First-principles data

| formula | symmetry | system | theory | remark | summed spin population Σρ(As) [electrons] | summed spin population Σρ(Ga) [electrons] | summed spin population Σρ(Zr) [electrons] |
|---|---|---|---|---|---|---|---|
| zinc-blende GaAs | F-43m | Zr on Ga's site, charge 0, spin 1/2, about D2 symmetry | r²SCAN on HSE06 geometries | another electronic state than HSE06's | 0.15 | 0.15 | 0.70 |